Calculated properties

Compound & Space group & System & Theory & Remark & Substitution energy E_sub [eV] \\
\hline
Sr4GeTeI2 & P2/m & As(Ge), 1-in-4 replacement & MACE-MPA-0 (machine-learned potential) & - & -1.4 \\
Y4PtAl3 & Pmm2 & Ga(Pt), 1-in-4 replacement & PET-MAD-S 1.6 (machine-learned potential) & - & 1.2 \\
PbSe2 & I4/mcm & N(Se), 1-in-16 replacement & vdW-DF2 & - & 2.9 \\
MgAl2O4 & Cmcm & Se substituting for Al, 1 in 12 & SCAN+rVV10 & doubtful: it includes the strain energy of another functional's geometry & 10.1 \\
KTaO3 & Pm-3m & Pb substituting for K, 1 in 8 & SevenNet-0 (machine-learned potential) & - & 2.2 \\
Pd2Si & P31m & Re(Si) (site 2 of 2), 1-in-9 replacement & PET-OMAD-S (machine-learned potential) & - & 3.8 \\
Ga2S2Te & I41md & Se(Te), 1-in-6 replacement & BEEF-vdW & doubtful: it includes the strain energy of another functional's geometry & -0.3 \\
Ba2Ag2AsSb & P-6m2 & Te(As), 1-in-4 replacement & DFT-r2SCAN & - & -0.2 \\
ordered CdS0.6Te0.4 & Cm & P(S) (site 3 of 3), 1-in-9 replacement & DFT-PBEsol & - & 2.0 \\
Bi4STe5 & P1 & Sn substituting for Bi (site 4 of 4), 1 in 12 & DFT (LDA) & doubtful: it includes the strain energy of another functional's geometry & 0.0 \\
Ga4NP2As & Pm & C substituting for N, 1 in 4 & r²SCAN+rVV10 & - & 1.7 \\
SrTa4O11 & P6322 & Sc(Ta) (site 1 of 2), 1-in-8 replacement & DFT-r2SCAN & - & 4.6 \\
MgCd5HgTe7 & P1 & I substituting for Te (site 5 of 7), 1 in 14 & DFT-HSE06 & doubtful: it includes the strain energy of another functional's geometry & 1.0 \\
Rh2CuSi & Fm-3m & Pd(Rh), 1-in-16 replacement & MACE-MPA-0 (machine-learned potential) & - & 0.3 \\
KGaSb4 & Pnma & Zn(Ga), 1-in-8 replacement & DFT-r2SCAN & - & 0.7 \\
LaYGaAl & F-43m & Ge substituting for Al, 1 in 16 & MACE-MPA-0 (machine-learned potential) & - & -0.7 \\
Zr5Si3N & P63/mcm & Ge(Si), 1-in-12 replacement & PET-MAD-S 1.6 (machine-learned potential) & - & 0.0 \\
La2MnIr3Si4 & C222 & Al(Si) (site 3 of 3), 1-in-12 replacement & DFT-r2SCAN & doubtful: it includes the strain energy of another functional's geometry & 0.7 \\
In2Ga2S3Te & Pm & Hg substituting for In (6-fold site), 1 in 8 & r²SCAN+rVV10 & doubtful: it relaxed to a cell whose proportions differ from the given one's by over 8% & 1.0 \\
Au2Cu2Sn & I4mm & Pt(Au) (10-fold site), 1-in-10 replacement & N12 & doubtful: it includes the strain energy of another functional's geometry & -0.4 \\
NiAl2O4 & I41/amd & Zr(Ni), 1-in-4 replacement & DFT-PBEsol & - & -4.8 \\
Cr2TiTa2C5 & R3m & Nb(Ti), 1-in-4 replacement & MS-PBEl & not the ground state; doubtful: it includes the strain energy of another functional's geometry & 0.6 \\
Nb3In & Pm-3n & Hf substituting for Nb, 1 in 24 & PET-OMAD-S (machine-learned potential) & - & -0.1 \\
La2Pd3TiSn4 & C222 & In substituting for Sn (site 2 of 3), 1 in 12 & DFT-PBEsol & - & 0.2 \\